amorphous phase of In-Ga-Zn-O with 5:1:6 cation stoichiometry, In atom (with a share of the trapped electrons; neighbours O at 2.13, 2.27, 2.27, 2.28 and 2.37 Å; nearest metal Zn at 2.94 Å; 2.2 Å from the defect) at an O vacancy (charge 0; the missing O was bonded to 3 In; nearest metals In at 1.5 Å, In at 2.2 Å, In at 2.6 Å, In at 3.5 Å and Zn at 3.5 Å) | r2SCAN (remark: a learned potential made the glass; includes a lasting rearrangement of the glass) | number of s electrons gained within the atom's sphere on introducing the defect: 0.09
scission of RuF* into Ru* and F* on a RuAl(110) surface exposing both Al and Ru | r²SCAN+rVV10//rev-vdW-DF2 (remark: the same calculation in rev-vdW-DF2 missed its lab check; the saddle has no imaginary mode on a rigid slab; the slab's lower magnetic state isn't used) | E_a from the adsorbed reactant: 0.42 eV
bare Mo(110), band of the symmetric Mo-C stretch of C bonded to three Mo and O (one mode per cell) at the reacting site after the step W(CO)6 → W(CO)5* + CO*, 1.1 nm² cell | PBEsol (remark: such values missed their lab check in r2SCAN+rVV10; the product may have lower forms) | harm. freq.: 530 cm^-1
(101)-oriented alpha-cristobalite SiO2 with a silanol number of 4.9 OH/nm2 (all single silanols), reaction O-As(NMe2)2* + H2O → O-As(NMe2)(OH)* + HNMe2 (co-reactant's ligand exchange; following O-H* + As(NMe2)3 → O-As(NMe2)2* + HNMe2; the grafted As is bonded to one O of the surface), cell area 1.63 nm² | r²SCAN+rVV10 (remark: not checked against measurements) | pre-reaction adsorption energy (negative = energetically favorable): -0.80 eV | energy of reaction ΔE_r (reactants and products both separated): 0.08 eV | energy of the separated products relative to the separated reactants for the best site identified: -0.27 eV | ΔE_rxn from separated reactants to products still adsorbed on the surface: 0.18 eV
ZrC in Fm-3m, dissolved In, rich limits set by the pure elements or spontaneous vacancies, ignoring other compounds | PBEsol on r²SCAN geometries (remark: the same calculation in r2SCAN missed its lab check; this route is in doubt) | activation energy for Zr-vacancy-mediated diffusion at equilibrium under Zr-rich conditions, referenced to the most stable site: 10.53 eV | equilibrium activation energy Q for diffusion via Zr vacancies in the C-rich limit, measured from its lowest-energy site: 8.80 eV
C in Fd-3m, Cd on C's site, net spin 3 μB at charge +1 and 2 μB at charge 0 | HISS (remark: such values missed their lab check) | E_em for electron capture at q = +1 (vertical, if radiative): 3.95 eV | optical ionization energy (vertical) for electron detrapping from charge 0: 4.23 eV | vertical emission energy for radiative hole capture at charge state 0: 1.79 eV | vertical photoionisation energy for hole release from charge state +1: 2.07 eV
amorphous In-Ga-Zn oxide (In:Ga:Zn = 3:2:1), O atom (bonded to 1 Ga and 2 Zn; 2.79 Å from the defect) at an O vacancy (charge 0; the missing O was bonded to 2 In, 1 Ga and 1 Zn; nearest metals Ga at 1.5 Å, In at 2.1 Å, In at 2.6 Å, Zn at 2.9 Å and Zn at 3.0 Å) | HSE06 on r²SCAN geometries (remark: such values missed their lab check; a learned potential made the glass) | ¹⁷O quadrupolar coupling constant C_Q: -3.23 MHz
amorphous InGaZnO4 generated with a cooling rate of 3 K/ps, O atom (bonded to 1 Ga and 2 Zn; 3.05 Å from the defect) at interstitial H (charge -1; as a hydroxyl; nearest metals Ga at 2.3 Å, Zn at 2.4 Å, Zn at 2.5 Å, Zn at 2.6 Å and In at 2.6 Å) | HSE06 on r²SCAN geometries (remark: such values missed their lab check; a learned potential made the glass; it may ionize in a larger cell; metals trap two of the electrons, and in HSE06 such forms are almost never as stable as charge +1) | ¹⁷O quadrupolar coupling constant C_Q: 4.37 MHz
(0001)-oriented hexagonal La2O3 with a hydroxylated surface carrying 10.0 OH sites per nm², surface O atom (bonded to 2 La, and to Ta of the adsorbate; level with the adsorbate-free surface's top heavy atom) beside the adsorbed product of the step O-H* + O-Ta(NMe2)4* → (O)2Ta(NMe2)3* + HNMe2 (earlier: Ta(NMe2)5 binds at O-H and loses NMe2 as HNMe2), surface coverage 0.83 nm⁻² | r²SCAN+rVV10 (remark: one of several forms of this termination; the surface is metastable, as it has a lower form; the product may have lower forms) | O-La bond length (min): 2.44 Å | maximum bond distance r_max(O–La): 2.56 Å | O–Ta bond length to the adsorbate: 1.90 Å
second transition state in the aqueous oxidation of the Si-Sb bond of SiH2(OH)-SbH2 (a cluster model of antimony-doped silicon) by H2O2 with HCl, 3 further explicit waters, etchant at 1 mol/L, its parts already together, multistep oxidation; at this point: Sb-O forms, Si-Sb breaks, O-O breaks and 3 H transfers | ωB97M-V/SMD//B3LYP-D4 (remark: probably too high, as this functional overestimates saddles with a long O-O bond) | Wiberg index of the scissile Si–Sb bond to the leaving group: 0.74 | intrinsic atomic orbital partial charge on the central silicon atom: 0.94 e | charge of the departing Sb atom in the intrinsic atomic orbital basis: 0.24 e
alpha-Al2O3 in No. 167, Cu interstitial defect, charge state +2, 1 unpaired electron, free-carrier scattering neglected, defect concentration 1×10²⁰ cm⁻³, directionally averaged | r²SCAN + T-matrix and Boltzmann transport (remark: this method missed its lab check on dopants that give free carriers; the defect's scattering is probably a little low; leaves out scattering by the defect's spin or reorientation) | LTC at 300 K with the defect modelled as massless and altering only the interatomic force constants: 24.9 W m-1 K-1
BiSbTe3 in P2/m, Fe on Bi's site, an ordered alloy | r²SCAN+rVV10 | QTAIM charge of the Fe atom with the defect in the 0 charge state: 0.87 e | QTAIM charge of the Fe atom with the defect in the -1 charge state: 0.78 e
CH3CHI on PF3-precovered Ir(111) (2.9 PF3/nm²), supercell area of 1.03 nm² | r²SCAN+rVV10//rev-vdW-DF2 (remark: the same calculation in rev-vdW-DF2 missed its lab check on clean surfaces; an adsorbed state may be short-lived) | formation energy relative to CH4(g), HI(g) and H2(g): 0.63 eV
reaction Ti(N(CH3)2)2Cl2* → Ti(CH3NCH2)(N(CH3)2)Cl2* + H* on Al-terminated Al3Ti(110) precovered with 17.1 H per nm², supercell area of 1.4 nm² | harmonic transition-state theory on optB88-vdW//rev-vdW-DF2 (remark: the same calculation in rev-vdW-DF2 missed its lab check on clean surfaces' barriers; the barrier may be far too high, as the path may not begin at the reactant's lowest pose; the layer rearranges into a higher form than its reference, and a lower one may exist; the search may have missed a lower arrangement of the layer; the barrier may be too low, as DFT didn't follow the whole path; may be too fast, as any rise to the separated fragments isn't counted) | log10 of the reactive sticking coefficient at 300 °C, neglecting site blocking by the layer: -5.1
NiSi in Pnma, free-standing 1.11 nm thick (001) film, 16 atomic layers, both faces Si-terminated and cut 0.59 Å above the next Ni layer, with 5.9 H atoms/nm² adsorbed in an ordered layer on the top face | r2SCAN (remark: this method missed its lab check on elements' work functions) | mean work function φ (upper and lower surfaces): 4.65 eV
reaction of the OH⁻ anion with Zn(OH)(H2O)2–SH (model compound for ZnS) that cleaves the Zn–S linkage in water, 3 additional explicit water molecules, 1 M etchant, hydrolysis | LC-ωPBE-D3(BJ)/SMD//B3LYP-D4 (remark: this method missed its lab check; includes the metal's uptake of water; the metal may hold too few waters) | Gibbs free energy of the reactant complex relative to the separated reactants at 25 °C: -23.6 kJ/mol | ΔG_TS vs. isolated reactants (Zn–O formation + Zn–S scission, T = 25 °C): 39.0 kJ/mol | free energy of the product complex with respect to the isolated reactants at 25 °C: 24.8 kJ/mol